| crystal | symmetry | system | method | result |
|---|---|---|---|---|
| Te2Br | Pnma | Cl substituting for Br (site 2 of 2), 1 in 16 | r2SCAN+rVV10 | substitution energy -0.13 eV |
| HgZn₂S₃ | - | (11-20) film, about 8 Å thick (on the ordered crystal's own axes) | DFT-PBEsol | EA 4.28 eV |
| monoclinic wolframite ScNbO₄ | - | (110) slab, 7.3 Å film | DFT-r2SCAN | surface formation energy 1.43 J/m^2 |
| trigonal TiV₃C₂P₂ | P3m1 | neutral vanadium vacancy (site 2 of 3), 32-atom cell, from the pure elements | r2SCAN+D3(BJ) | formation enthalpy 4.46 eV |